Hartree-Fock gives CaSbO3 [C2/m] (on the lattice of BaSbO3) a calculated E_gap of 8.16 eV. PBEsol predicts that HfO4Ta [P4/nmm, #129] (at 5 GPa) has a calculated E_gap of 0.00 eV. PBEsol+SOC predicts that ReRuFeAl [F-43m] (on the lattice of MnRuFeAl) has a calculated E_gap of 0.00 eV. r2SCAN predicts that BCu2Pd6 [Fm-3m, #225] (+3% biaxial strain in the (001) plane) has a calculated E_gap of 0.00 eV. WC+SOC gives AlAuB4 [P6/mmm, #191] a calculated E_gap of 0.00 eV. r2SCAN gives Ag3Co3NiRu [P1, #1] (P1 order with 40% unlike pairs) a calculated E_gap of 0.00 eV. HSE06 predicts that Ba2O4Ta [I4/mmm, #139] (-1.6% uniaxial strain along [001]) has a calculated E_gap of 0.00 eV. HSE12s predicts that ZrMo3S6Te2 [P3m1] has a calculated E_gap of 0.00 eV.